Calculated properties

compound; system; method; remark; effective electron correlation energy (U) [eV]
N_O defect in a-In-Ga-Zn-O with a cation ratio of In:Ga:Zn = 10:1:1; O site originally coordinated by three In atoms at 2.01, 2.12 and 2.14 Å; r2SCAN; "a learned potential made the glass; not checked against measurements, and a related check on crystals missed; a single hole may be bound too weakly; one site in one model"; 0.41